Compound  Symmetry  Case  experiment  Theory  Remark  Result
ordered Hf0.25Ti1.75CN  R3m, #160  Fe_Ti center (site 4 of 7), doped with 14.3% iron  -  DFT-PBEsol  -  density of states within about 0.4 eV of the Fermi level 0.393 states/eV per atom; spin polarisation near the Fermi level -14.78 %; net spin moment of the cell 0.445 μB; largest spin moment on one atom 0.389 μB
Ba3FeSn2O9  P-3m1  Y substituting for Ba (site 2 of 2), 1 in 9  -  r²SCAN+rVV10  -  density of states within about 0.4 eV of the Fermi level 0.056 states/eV per atom; spin polarisation near the Fermi level 96.21 %; net spin moment of the cell 13 μB; largest spin moment on one atom 3.897 μB
YbBr2  Pbcn, #60  (110)-oriented surface, thickness t = 10.1 Å  -  DFT-HSE06  doubtful  ionization potential 5.6 eV
Y4Ru3Rh  P4/mmm, #123  Ag_Ru center (site 2 of 3), site fraction 1/12  -  DFT-HSE06  -  density of states within about 0.4 eV of the Fermi level 0.440 states/eV per atom
Ta2AgAl3  P63/mmc, #194  (10-10)-oriented surface, thickness t = 13.4 Å  -  DFT-PBEsol  -  work function 4.3 eV
CuAlGe  F-43m, #216  -  -  DFT-PBEsol  -  lowest optical phonon at the zone centre (negative if imaginary) 194.9 cm⁻¹
Zr2PtSi2Ge  Pmn21, #31  (100)-oriented surface, thickness t = 8.1 Å  -  DFT-PBEsol  -  work function 4.2 eV
filled skutterudite EuFe4P12  -  -  a = 7.806 Å (filled skutterudite)  DFT-PBEsol  -  lattice constant a 7.717 Å
Y2Sc2CSb2  I4/mmm, #139  (100)-oriented surface, thickness t = 8.9 Å  -  DFT-r2SCAN  -  work function 3.4 eV
ZrO2  P42/nmc, #137  Ni_Zr center, site fraction 1/8  -  BLYP  -  net spin moment of the cell 4 μB; largest spin moment on one atom 2.005 μB
Si4C3Ge  Pmn21, #31  (100)-oriented surface, thickness t = 8.0 Å  -  r²SCAN+D3(BJ)  -  theoretical smallest direct gap 0.764 eV
Zr6Ti12O  R-3m, #166  H_i⁰ center, 38 atoms per supercell, pure elements as reference  -  DFT-PBEsol  -  defect formation energy -0.6 eV